Calculated properties

crystal & space group & system & theory & remark & result & expt. \\
\hline
Ni$_{12}$AlSi$_{3}$ & P4/mmm, no. 123 & - & r²SCAN+rVV10 & doubtful: it includes the strain energy of another functional's geometry & energy of formation -0.44 eV/atom & - \\
strontium pyrotantalate (Sr$_{2}$Ta$_{2}$O$_{7}$) & C2/m, no. 12 & - & r²SCAN & - & energy of formation -3.22 eV/atom & - \\
silver aluminum disulfide (AgAlS$_{2}$) & P3m1, no. 156 & - & DD-RSH-CAM & - & calculated widest gap near the Fermi level 3.089 eV; calculated gap between filled and empty levels 3.089 eV & AgAlS2 (chalcopyrite, I-42d): band gap = 3.13 eV \\
Zr2InN & R-3m & (11-20) surface, 9.8 Å film & r²SCAN+SOC & - & work function 3.33 eV & - \\
(100) Ag$_{2}$SiSe$_{3}$ surface & Cmc2$_{1}$, no. 36 & thickness t = 12.0 Å & revTPSS & doubtful: it includes the strain energy of another functional's geometry & surface energy 0.03 J/m2 & - \\
(0001) Ir$_{2}$Pt surface & P$\bar{3}$m1, no. 164 & thickness t = 20.0 Å & rev-vdW-DF2 & - & work function 5.89 eV & - \\
In2Ge & Fm-3m & (110) surface, 9.5 Å film & r²SCAN & - & work function 4.18 eV & - \\
Ca$_{6}$HfSe$_{6}$S$_{2}$ & I4/mmm, no. 139 & - & evGW0@r²SCAN & - & calculated band gap 3.60 eV & - \\
cubic CaSiO3 perovskite & Pm-3m & Mo substituting for Si, 1 in 8 & HSE06 & doubtful: differences from other cells or methods may come from unequal k-meshes, smearings or other settings & largest spin moment on one atom 1.580 μB & - \\
gallium(I) chloride (GaCl) & C2/m, no. 12 & isolated sheet, 2 ML & HSE06+D3 & - & calculated band gap 1.48 eV & - \\
InGa$_{2}$P$_{3}$ & P3m1, no. 156 & $\mathrm{Si_{Ga}}$ (site 3 of 4), 1 out of 12 & HSE06 & - & calculated gap between filled and empty levels 0.000 eV & - \\
Ta$_{2}$W$_{3}$S$_{8}$Se$_{2}$ & Cm, no. 8 & isolated sheet, layer number N = 1 & LDA & - & electron affinity 5.73 eV & - \\